DFT results

| Formula | System | Method | Remark | Result |
|---|---|---|---|---|
| (101) face of α-cristobalite (SiO₂) bearing 4.9 single silanols (≡Si–OH) per square nanometre | reaction O-H* + BCl3 + pyridine → O-BCl2* + pyridine·HCl (first ligand exchange), 1.63 nm² cell | r2SCAN+rVV10 | the saddle covers only a later part of the step | change in the supercell dipole moment along the outward surface normal from the pre-reaction surface to the TS 0.30 e Å; net charge on the reacting O atom from Hirshfeld population analysis of the transition state -0.27 e; net charge on the reacting H atom from Hirshfeld population analysis of the transition state 0.10 e; net charge on the reacting B atom from Hirshfeld population analysis of the transition state 0.19 e; net charge on the reacting Cl atom from Hirshfeld population analysis of the transition state -0.19 e |
| H-terminated Si(100)-(2×1) with one H per dimer atom | reaction Si-H* + Cu(hfac)(vtms) → Si-Cu(vtms)* + Hhfac (ligand exchange on a hydrogen-ended surface; vtms = vinyltrimethylsilane), 1.18 nm² cell | r2SCAN+rVV10 | crowded by its periodic images | change in the supercell dipole moment along the outward surface normal from the pre-reaction surface to the TS 0.23 e Å; net charge on the reacting Si atom from Hirshfeld population analysis of the transition state -0.03 e; net charge on the reacting H atom from Hirshfeld population analysis of the transition state 0.02 e; net charge on the reacting Cu atom from Hirshfeld population analysis of the transition state 0.30 e |